First-principles data

r2SCAN+rVV10 with HSE06 band edges gives monolayer germanium selenide contacted by platinum (100) (remark: the sheet didn't stay whole; this method failed a lab check: a barrier's change between two contacts, against spectra) an n-type SBH of 0.822 eV and a p-type SBH of 1.05 eV. r²SCAN gives DyOs2SiC in Cmcm a crystal density of 12.82 g/cc and a N(EF) of 0.408 per eV per atom. HSE06 + SOC predicts that the ZnCdS (50% Zn)/InAlP (12.5% In) heterojunction on a (110) GaAs substrate has a band offset VBM(Zn0.5Cd0.5S) − VBM(In0.125Al0.875P) of -0.793 eV, a theoretical band gap of Zn0.5Cd0.5S of 2.54 eV and a theoretical band gap of In0.125Al0.875P of 2.09 eV. r2SCAN+rVV10 with HSE06 band edges gives the monoclinic gallium oxide (100)/rhombohedral CuRhO2 (01-12) heterojunction a band offset VBM(Ga2O3) − VBM(CuRhO2) of -2.31 eV and a band offset CBM(Ga2O3) − CBM(CuRhO2) of -0.435 eV.